{"compound": "Ca3Au8Ga3", "space_group": "C2/m", "method": "DFT (r2SCAN)", "bulk elastic modulus [GPa]": 88}
{"compound": "MoSi2-type Ti2Zn", "space_group": "I4/mmm", "method": "DFT (r2SCAN)", "bulk elastic modulus [GPa]": 122}
{"compound": "CoNi3", "space_group": "Cmmm", "method": "DFT (r2SCAN)", "bulk elastic modulus [GPa]": 219}
{"compound": "Zr2MnZn16", "space_group": "R3m", "method": "DFT (r2SCAN)", "bulk elastic modulus [GPa]": 109}
{"compound": "SrLa2Sn9", "space_group": "P4/mmm", "method": "DFT (r2SCAN)", "bulk elastic modulus [GPa]": 55}
{"compound": "TaNi2P2", "space_group": "P-3m1", "method": "DFT (r2SCAN)", "bulk elastic modulus [GPa]": 203}
{"compound": "barium zirconium borate (BaZr(BO3)2)", "space_group": "R-3c", "method": "DFT (r2SCAN)", "bulk elastic modulus [GPa]": 98}
{"compound": "LaMgAuTe3", "space_group": "P21/m", "method": "r2SCAN+rVV10", "bulk elastic modulus [GPa]": 44}
{"compound": "CaPt2In7", "space_group": "I4/mmm", "method": "DFT (r2SCAN)", "bulk elastic modulus [GPa]": 72}
{"compound": "Ti5AlTe2", "space_group": "I4/mcm", "method": "DFT (r2SCAN)", "bulk elastic modulus [GPa]": 123}
{"compound": "Sc4As3Se", "space_group": "Cmmm", "method": "DFT (r2SCAN)", "bulk elastic modulus [GPa]": 92}
{"compound": "C14H18MgO6", "space_group": "P21/c", "method": "r2SCAN+rVV10", "bulk elastic modulus [GPa]": 14}